First-principles data

formula  symmetry  theory  remark  ω_max(Γ) [cm^-1]
Fe5O8  C2/m  r²SCAN+U  without LO-TO splitting  732
AlTe  R3m  r²SCAN+rVV10  without LO-TO splitting  438
Ba3CaIr2O9  C2/c  r2SCAN  without LO-TO splitting  781
Mg3Ni20P6  Fm-3m  r2SCAN  without LO-TO splitting  460
CuAu-ordered GaAlN2  P-4m2  r2SCAN  without LO-TO splitting  708
Ba6Zn6ZrS14  I4/mcm  r²SCAN+rVV10  without LO-TO splitting  450
K3VBr6  R-3c  r²SCAN+U+rVV10  without LO-TO splitting  250
CaCoSnO4  Imma  r²SCAN+U  without LO-TO splitting  650
NaNiZr2F11  C2/m  r²SCAN+U  has imaginary modes; without LO-TO splitting  636
RbRa2Ni2F9  R3m  r²SCAN+U  without LO-TO splitting  477
Al10Ge2O19  Cmc21  r2SCAN  without LO-TO splitting  1027
YAg2F5  Pnma  r2SCAN  without LO-TO splitting  444